First-principles data

r2SCAN+rVV10 shifted to the HSE06 gap run on KTlI2 (#166) finished: onset of direct absorption at 1 per μm = 3.99 eV, theoretical onset above band gap = 0.24 eV, onset of direct absorption at 10 per μm = 4.50 eV, direct absorption at 589 nm = 0.00 per μm, efficiency of an ideal solar cell 0.5 μm thick by direct absorption = 0.1 %
r²SCAN run on Ti2Ni2Al (#136) finished: electrons per atom (filled shells, Ti 3d) = 2.9, band centre from the Fermi level (filled shells, Ti 3d) = -2.07 eV, electrons per atom (filled shells, Ni 3d) = 8.8, band centre from the Fermi level (filled shells, Ni 3d) = -2.46 eV, electrons per atom (filled shells, Al 3p) = 2.6, band centre from the Fermi level (filled shells, Al 3p) = -3.01 eV
r²SCAN run on Zr10CoSb5 (#97) finished: log moment slope with log volume = 0.82, hydrostatic bulk modulus = 117 GPa
r²SCAN run on LaSi3 (#194) finished: width of hyperbolic range = 0.00 eV, mean interband ε2 from 800 to 2500 nm = 28
r²SCAN run on Ag(O2)F (C2221) finished: mean Bader basin volume (Ag) = 18.1 Å³, mean Bader basin volume (O) = 13.1 Å³, mean Bader basin volume (F) = 13.6 Å³
r²SCAN run on Ba3Cu2Sn7 (#65) finished: resistivity times mean free path along worst axis = 46.2 ×10⁻¹⁶ Ω m²
r2SCAN+rVV10 run on VTe (P4/nmm) finished: mean electron effective mass = 3.30 m_e
r²SCAN run on Y8GeSe3S3 (#166) finished: states at the Fermi level per eV per atom of its element (Y 4d) = 0.58, states at the Fermi level per eV per atom of its element (Ge 4s) = 0.002, states at the Fermi level per eV per atom of its element (Ge 4p) = 0.058, states at the Fermi level per eV per atom of its element (Se 4p) = 0.061, states at the Fermi level per eV per atom of its element (S 3p) = 0.047